Q: What does r²SCAN give for Ca2AcNbO6 [#7]?
A: The calculated lowest direct bandgap including spin-orbit interaction is 4.08 eV.

Task: estimate the r²SCAN+rVV10 result for Rb2Sc2SnS6 [#12].
Answer: calculated lowest direct bandgap including spin-orbit interaction 2.02 eV

Task: estimate the r²SCAN+rVV10 result for Cs2TeS [#62].
Answer: calculated lowest direct bandgap including spin-orbit interaction 2.14 eV

Q: What does r²SCAN+rVV10 give for SbBr11 [P-1]?
A: The calculated lowest direct bandgap including spin-orbit interaction is 1.21 eV.

Task: estimate the r²SCAN+rVV10 result for LiInTeS [#9].
Answer: calculated lowest direct bandgap including spin-orbit interaction 1.88 eV

Task: estimate the r²SCAN+rVV10 result for Mg3BiSb [#2].
Answer: calculated lowest direct bandgap including spin-orbit interaction 0.86 eV

Q: What does r²SCAN+rVV10 give for NaTlCuBr3 [#11]?
A: The calculated lowest direct bandgap including spin-orbit interaction is 2.15 eV.

Task: estimate the r²SCAN result for osmium disilicide [#64].
Answer: calculated lowest direct bandgap including spin-orbit interaction 1.23 eV

Task: estimate the r²SCAN+rVV10 result for Rb3Tl3BaI8 [R-3m].
Answer: calculated lowest direct bandgap including spin-orbit interaction 3.36 eV

Q: What does r²SCAN+rVV10 give for RaPb3Cl8 [#221]?
A: The calculated lowest direct bandgap including spin-orbit interaction is 3.48 eV.

Task: estimate the r²SCAN result for Tl2BaCdF6 [P21/c].
Answer: calculated lowest direct bandgap including spin-orbit interaction 4.27 eV

Task: estimate the r²SCAN+rVV10 result for Li2SrPbCl6 [#146].
Answer: calculated lowest direct bandgap including spin-orbit interaction 3.75 eV